compound, space group, system, theory, remark, result
Se-substitutional Br in freestanding ML InSe, -, -, r²SCAN+rVV10 + spin-orbit coupling, "a shallow level, mostly set by the cell's size; depends on the cell's size; such values missed their lab check", transition level above valence band (+1/0) 1.67 eV; transition level below conduction band (+1/0) 0.38 eV; transition level relative to the vacuum level (+1/0) -4.57 eV
"hydroxylated (-111) surface of monoclinic ZrO2, with 4.5 bridging OH groups per nm²", -, "reaction Ru(tmm)(CO)3 → Ru(tmm)(CO)2* + CO (Ru(tmm)(CO)3 = tricarbonyl(trimethylenemethane)ruthenium) at a full inhibitor layer of bis(dimethylamino)dimethylsilane (bound by SiMe2(NMe2)2 + H* → SiC4H12N* + C2H7N; 2.3 per nm²), in-plane cell area 1.33 nm², pressure of the gas 10 Pa", transition-state theory on ωB97M-V//r²SCAN+rVV10, "not checked against measurements; from a constrained structure, not a true saddle; the final products' energy is unknown; the reference layer relaxed to a lower form; with estimated vibrations", "log10 of the net rate per site in s⁻¹, ignoring competing reactions (150 °C) -67.9; log10 of the net rate per site in s⁻¹, ignoring competing reactions (250 °C) -55.1; log10 of the net rate per site in s⁻¹, ignoring competing reactions (350 °C) -46.3"
"ZrO2 (polar orthorhombic, No. 29) doped with Sc and Mo on 6.25% and 3.12% of the cation sites respectively", -, "zero external stress, random alloy modelled by one Zr29Sc2MoO64 SQS", r²SCAN+rVV10, -, mean Born effective charge of Sc 4.10 e; mean Born effective charge of Zr 5.39 e; mean Born effective charge of Mo 6.44 e; mean Born effective charge of O -2.67 e
amorphous-phase InGaZnO4, -, "Ga atom (bonded to 4 O at 1.81 to 1.87 Å) (the higher in coupling of 2 such), pristine, quenched model 4", LAK on r²SCAN geometries, such values missed their lab check; a learned potential made the glass, quadrupole coupling C_Q of ⁷¹Ga 17.3 MHz
amorphous HfO2 with 6.7 OH/nm², -, "reaction HfCl4 → HfCl3* + Cl* at a full inhibitor layer of trimethoxy(propyl)silane (bound by Si(nPr)(OMe)3 + H* → SiC5H13O2* + CH4O; 2.5 per nm²), cell footprint 1.19 nm²", optB88-vdW//r²SCAN+rVV10, "not checked against measurements; from a constrained structure, not a true saddle; one patch of a glass that a learned potential made; the top may be a constrained point on the way into the layer", "transition-state energy (relative to the separated reactants) -0.50 eV; shift of the transition-state energy by the inhibitor (inhibited less uninhibited surface, each at its best site) 1.51 eV"
MgO, Fm-3m, "B on Mg's site next to interstitial H, in its lowest form at each charge", HSE06 hybrid DFT, not checked against measurements, "change in formation energy at a hydrostatic volume change of -1.5% (charge +2, Fermi level at the valence band top) 107 meV; change in formation energy at a hydrostatic volume change of +1.5% (charge +2, Fermi level at the valence band top) -112 meV; change in formation energy at -2% biaxial strain in the (001) plane in the most favourable orientation (charge +2, Fermi level at the valence band top) 234 meV; change in formation energy at +2% biaxial strain in the (001) plane in the most favourable orientation (charge +2, Fermi level at the valence band top) -222 meV; change in formation energy at -1% strain under uniaxial stress along [110] in the most favourable orientation (charge +2, Fermi level at the valence band top) 58 meV; change in formation energy at +1% strain under uniaxial stress along [110] in the most favourable orientation (charge +2, Fermi level at the valence band top) 5 meV"
one Cl atom replacing one O atom in amorphous In-Ga-Zn oxide (In:Ga:Zn atomic ratio 2:2:1), -, "O site with d(O–Ga) = 1.93 Å, d(O–In) = 2.09, 2.15 Å and d(O–Zn) = 2.15 Å in the defect-free cell, εF at CBM, μ = ½E(Cl2) and ½E(O2)", HISS, a learned potential made the glass; not checked against measurements; one site in one model; includes a lasting rearrangement of the glass, formation energy (charge -1) 3.27 eV
vitreous AlN, -, "reaction Al-N + HBr → Al-Br + H-N of one molecule with one Al-N bond, site-averaged over 3 representative bonds", PBE0-D3(BJ) on r²SCAN+rVV10 geometries, the same calculation in r2SCAN+rVV10 missed its lab check on reaction energies; a learned potential made the glass; the search is unsure in glasses with a metal; at some sites the attacked bond doesn't fully break; at some sites it includes a lasting rearrangement of the glass, "reaction energy (from the free gas and the empty glass, negative if favourable) 2.82 eV"